With SCAN+rVV10, we obtain for InGaN2 in P-4m2 an enthalpy of mixing ΔH_mix from the F-43m end members GaN and InN of 50.51 meV per atom. With DFT-LDA, we obtain for ordered In0.75Ga0.25N in P-43m an enthalpy of mixing ΔH_mix from the F-43m end members GaN and InN of 24.19 meV per atom. Calculations on InGa3N4 in P-43m with rSCAN (remark: doubtful: it includes the strain energy of another functional's geometry) yield an enthalpy of mixing ΔH_mix from the F-43m end members GaN and InN of 45.34 meV per atom.